First-principles data

According to ωB97X-D3(BJ), gaseous RuCpMe(CO)2⁺ (doublet, cation of: dicarbonyl(cyclopentadienyl)(methyl)ruthenium) has a shortest distance from the central ruthenium atom to a ligand carbon atom of 1.954 angstrom, a longest centre–ligand distance r_max(Ru–C) of 2.252 angstrom, a smallest C–Ru–C valence angle of 82 °, a maximum bond angle θ(C-Ru-C) of 100 °, a ∠(C–Ru–Cp)_min of 110 ° and a max ∠(C–Ru–Cp) of 130 °.

According to ωB97X-D3(BJ), gaseous RuMe(CO)⁻ (triplet, anion of: carbonyl(methyl)ruthenium) (remark: a ground state's spin is unsure) has a shortest distance from the central ruthenium atom to a ligand carbon atom of 1.827 angstrom, a longest centre–ligand distance r_max(Ru–C) of 2.208 angstrom and a C–Ru–C angle of 178 °.

According to ωB97X-D3(BJ), gaseous RuMe(CO)⁺ (triplet, cation of: carbonyl(methyl)ruthenium) has a shortest distance from the central ruthenium atom to a ligand carbon atom of 1.878 angstrom, a longest centre–ligand distance r_max(Ru–C) of 1.990 angstrom and a C–Ru–C angle of 93 °.

According to ωB97X-D3(BJ), gaseous RuCpMe(CO)⁻ (doublet, anion of: carbonyl(cyclopentadienyl)(methyl)ruthenium) has a shortest distance from the central ruthenium atom to a ligand carbon atom of 1.812 angstrom, a longest centre–ligand distance r_max(Ru–C) of 2.308 angstrom, a C–Ru–C angle of 93 °, a ∠(C–Ru–Cp)_min of 130 ° and a max ∠(C–Ru–Cp) of 135 °.

According to ωB97X-D3(BJ), gaseous Ru(CO)3(OH2)⁺ (doublet, cation of: aquatricarbonylruthenium) has a shortest distance from the central ruthenium atom to a ligand carbon atom of 1.885 angstrom, a longest centre–ligand distance r_max(Ru–C) of 1.996 angstrom, a Ru–O distance (center to ligand) of 2.177 angstrom, a smallest C–Ru–C valence angle of 88 °, a maximum bond angle θ(C-Ru-C) of 177 ° and a smallest C–Ru–O bond angle of 92 °.

According to ωB97X-D3(BJ), gaseous Ru(CO)3⁺ (doublet, cation of: tricarbonylruthenium) has a shortest distance from the central ruthenium atom to a ligand carbon atom of 1.864 angstrom, a longest centre–ligand distance r_max(Ru–C) of 2.011 angstrom, a smallest C–Ru–C valence angle of 89 ° and a maximum bond angle θ(C-Ru-C) of 178 °.

According to ωB97X-D3(BJ), gaseous Ru(dmpd)2 (name: bis(2,4-dimethylpentadienyl)ruthenium) has a shortest distance from the central ruthenium atom to a ligand carbon atom of 2.150 angstrom, a longest centre–ligand distance r_max(Ru–C) of 2.199 angstrom and a dmpd-Ru-dmpd angle of 169 degrees.

At the ωB97X-D3(BJ) level, gaseous RuCp(allyl)(CO)⁻ (doublet, rearranged, anion of: (allyl)(carbonyl)(cyclopentadienyl)ruthenium) (remark: the ion is at best metastable) shows a minimum Ru-C distance of 1.816 angstrom.

At the ωB97X-D3(BJ) level, gaseous Ru(EtCp)Me⁺ (doublet, cation of: (ethylcyclopentadienyl)(methyl)ruthenium) shows a shortest distance from the central ruthenium atom to a ligand carbon atom of 1.990 angstrom, a longest centre–ligand distance r_max(Ru–C) of 2.305 angstrom and a C-Ru-EtCp angle of 127 degrees.

At the ωB97X-D3(BJ) level, gaseous Ru(EtCp)Et(CO)2⁺ (doublet, cation of: dicarbonyl(ethyl)(ethylcyclopentadienyl)ruthenium) shows a shortest distance from the central ruthenium atom to a ligand carbon atom of 1.907 angstrom, a longest centre–ligand distance r_max(Ru–C) of 2.267 angstrom, a smallest C–Ru–C valence angle of 78 °, a maximum bond angle θ(C-Ru-C) of 101 °, a smallest C-Ru-EtCp angle of 123 degrees and a largest C-Ru-EtCp angle of 127 degrees.

According to ωB97X-D3(BJ), gaseous Ru(CO)2(PMe3)⁺ (doublet, cation of: dicarbonyl(trimethylphosphine)ruthenium) has a shortest distance from the central ruthenium atom to a ligand carbon atom of 1.835 angstrom, a longest centre–ligand distance r_max(Ru–C) of 2.005 angstrom, an internuclear separation R(Ru–P) of 2.362 angstrom, a C–Ru–C angle of 92 °, a smallest C–Ru–P bond angle of 88 ° and a widest C–Ru–P angle of 180 °.

According to ωB97X-D3(BJ), gaseous Ru(C6H6)(C4H6)⁻ (doublet, anion of: (benzene)(butadiene)ruthenium) (remark: the ion is at best metastable) has a shortest distance from the central ruthenium atom to a ligand carbon atom of 2.094 angstrom, a longest centre–ligand distance r_max(Ru–C) of 2.622 angstrom and a C4H6-Ru-C6H6 angle of 175 degrees.

At the PBE0-D3(BJ) level, gaseous Ru(EtCp)Et(CO)2 shows a d_min(Ru-C), central atom to ligand of 1.852 angstrom, a largest Ru-C separation between central Ru and a ligand C of 2.285 angstrom, a q(Ru) of the central atom, IAO of 0.64 e and a central-atom Ru charge from Bader charge analysis of 0.77 e.

According to ωB97X-D3(BJ), gaseous Ru(MeCp)2 (name: bis(methylcyclopentadienyl)ruthenium) has a shortest distance from the central ruthenium atom to a ligand carbon atom of 2.163 angstrom, a longest centre–ligand distance r_max(Ru–C) of 2.169 angstrom and a MeCp-Ru-MeCp angle of 179 degrees.

At the ωB97X-D3(BJ) level, gaseous RuCp(SiH3)(CO)2⁻ (doublet, anion of: dicarbonyl(cyclopentadienyl)(silyl)ruthenium) shows a shortest distance from the central ruthenium atom to a ligand carbon atom of 1.818 angstrom, a longest centre–ligand distance r_max(Ru–C) of 2.665 angstrom, an internuclear separation R(Ru–Si) of 2.311 angstrom, a C–Ru–C angle of 97 °, a ∠(C–Ru–Cp)_min of 124 ° and a max ∠(C–Ru–Cp) of 131 °.